Simulation summary

compound, system, functional, remark, Ru-N distance at the transition state (a bond that the reaction forms) [Å], Ru-C distance at the transition state (a bond that the reaction breaks) [Å], lower bound on the transition state's imaginary frequency [cm-1], zero-point correction to the transition-state energy (relative to the separated reactants) [eV]
amorphous Si3N4 with 4.3 NH2 and 4.3 NH per nm², "reaction Ru(tmm)(CO)3 → Ru(tmm)(CO)2* + CO (Ru(tmm)(CO)3 = tricarbonyl(trimethylenemethane)ruthenium), 1.16 nm² cell", r²SCAN+rVV10, one patch of a glass that a learned potential made; the slab has a lower form, 2.79, 2.59, 131, -0.03